crystal	symmetry	system	functional	remark	result
Si(111), with one OH on each top Si atom	-	C atom (in C2H6In; bonded to 3 H and In; one of 2 alike) of reacted InMe3 (split into C2H7InO (with OH from the slab, with no bond to the surface) and CH3 (on Si)), coverage 0.87 per nm²	HSE06 ΔSCF on r2SCAN+rVV10 geometries	its lab check passed, but had no case like this; an idealized termination; other products may be lower	BE(C 1s) relative to E_vac of the surface prior to adsorption (single-line experimental calibration) 289.05 eV
V2AlC	P63/mmc, No. 194	antimony-for-aluminum substitution	PBEsol on r2SCAN geometries	not checked against measurements	defect formation energy of dissolved Sb, chemical potentials fixed by bulk Sb and bulk Al 0.54 eV
H segregated to the coincidence interface between Cu(111) and Al-terminated wurtzite AlN(0001)	-	1 solute per 0.72 nm², 13:9 surface unit cell match, twist angle 13.9°, AlN strain -2.2% and -2.2%	DFT (PBEsol)	the same calculation in r2SCAN missed its lab check; an idealized interface, with no sites tried inside the AlN; the conductor would break within itself first; includes a transfer of charge that parted faces wouldn't have	Rice-Wang ΔW_sep per solute, solute retained on the cleaved AlN surface (< 0 embrittling) -1.14 eV
monoclinic HfO2	-	tin-for-hafnium substitution complexed with an interstitial hydrogen atom, overall spin moment 0 μB when the defect charge is -1, 1 μB when it is -2, metastable arrangement when it is -1	DD-r2SCAN	one charge is never the lowest (negative U); the pair isn't bound at some charges; the host also self-traps holes; such values missed their lab check	FWHM at 0 K of the luminescence from hole capture by a centre of charge -2 0.61 eV
the reaction Ni(CH2CHCH2)(Cp)* → Ni(cyclo[CCHCHCHCH])(CH2CHCH2)* + H* on Al/Ni-terminated NiAl(110) precovered with 2.1 CH3CH(CH2)CH3 per nm²	-	0.94 nm² cell	rev-vdW-DF2	this method missed its lab check on clean surfaces' barriers	energy barrier for the surface reaction from the adsorbed initial state 1.01 eV; ETS relative to the gas-phase reactant 0.30 eV; difference in gas-referenced transition-state energy between the covered and clean surfaces (covered − clean) 0.11 eV
Ga(OH)2(H2O)–AsH2 + H2O (aqueous Ga–As cleavage, GaAs cluster model)	-	hydrolysis pathway, in pure water, 3 extra water molecules treated explicitly	ωB97M-V/C-PCM//B3LYP-D4	this method missed its lab check; in ωB97M-V/SMD it lies below a neighboring minimum, so is no barrier from that side; includes the metal's uptake of water; the metal may hold too few waters	G(TS2) − G(separated reactants) for the Ga–As bond-breaking step at 25 °C 26.5 kJ/mol
amorphous hydrogenated silicon with 10 at.% hydrogen content (simulated as H12Si108)	-	reaction Si-H + NH3 → Si-NH2 + H2 of one molecule with one Si-H bond, bond length 1.51 Å (site chosen for a low product energy), attacked Si bonded to 1 H and 3 Si, leaving H bonded to 1 Si	r2SCAN+rVV10	this method missed its lab check on reaction energies; a learned potential made the glass; some cells of the glass have a lower form	change in Gibbs free energy for reaction plus byproduct release to the gas at 1 bar per gaseous species and 25 °C -0.52 eV; change in Gibbs free energy for reaction plus byproduct release to the gas at 1 bar per gaseous species and 400 °C -0.42 eV; change in Gibbs free energy for reaction plus byproduct release to the gas at 1 bar per gaseous species and 900 °C -0.33 eV
MoC	P-6m2	Y migration by the vacancy mechanism, on Mo's site, paired with a vacancy of Mo, rich limits set by the pure elements or spontaneous vacancies, ignoring other compounds	DFT (r2SCAN)	this method missed its lab check; diffusion in real samples may be far faster	Q with thermal equilibrium vacancies (Mo-rich limit) 8.20 eV; Q with thermal equilibrium vacancies (C-rich limit) 7.77 eV
a single Nb adatom on bare MgO(100)	-	unreacted with the surface	DFT (PBEsol)	the same calculation in r2SCAN+rVV10 missed its lab check; the program warned about an electronic state	binding energy relative to the free atom (positive = bound) 1.74 eV
HfZrO4	Pc, No. 7	iron-for-hafnium substitution, polar orthorhombic phase, Hf and Zr in alternate (001) planes, charge +1, spin 5/2, about C1 symmetry, nucleus: Zr with 7 O at 2.03 to 2.25 Å, 3.31 Å from the atom with the most spin	PBEsol on HSE06 geometries	a lower, rearranged state exists; not a gapped ground state in this method	net unpaired spin inside the atomic Voronoi polyhedron 0.005 electrons
GeSe2 with an amorphous structure	-	reaction Ge-Se + H2O → Ge-OH + H-Se of one molecule with one Ge-Se bond, precursor state, intact molecule beside a representative 2.36 Å bond in a 95° Ge–Se–Ge bridge, target Ge bound to 4 Se, departing Se to 2 Ge	r2SCAN+rVV10	a learned potential made the glass	QTAIM charge of the attacked Ge center 0.97 e; Bader charge on the leaving Se atom -0.48 e; Bader effective charge of the O atom originating from the molecule -1.25 e; Bader charge q(H) of the transferred atom 0.60 e
Cl-covered Ta(110) (4.9 Cl atoms per nm² on the terrace)	-	etch step *TaO + *Cl → TaOCl(g) (the Ta is an adatom, and takes Cl from the terrace), 1.23 nm² surface cell	transition-state theory on rev-vdW-DF2//r2SCAN+rVV10	not checked against measurements; a higher saddle may lie on the way; its electronic state is in doubt; other bonds change too; the products lie above the transition state	decimal logarithm of the rate constant for surmounting the barrier (s⁻¹) at T = 25 °C 6.9; decimal logarithm of the rate constant for surmounting the barrier (s⁻¹) at T = 250 °C 9.3; decimal logarithm of the rate constant for surmounting the barrier (s⁻¹) at T = 600 °C 10.5